Computed values

SnGeSi2O8 (space group C2, no. 5)
functional: PBE
mean electron mass: 0.63 m_e

cuprite-type gold(I) oxide, V_Au^×, 24-atom cell, Au-rich
functional: LDA
remark: doubtful: it includes the strain energy of another functional's geometry
defect formation energy: 0.1 eV

magnesium oxide (space group Fm-3m, no. 225), Sb_Mg, 1 in 16
functional: LDA
remark: doubtful: it includes the strain energy of another functional's geometry
substitution energy: 9.0 eV

WTeSe (space group P6_3mc, no. 186)
functional: optB86b-vdW
energy of mixing from WTe2 and WSe2 in the P63/mmc structure: 25.56 meV/atom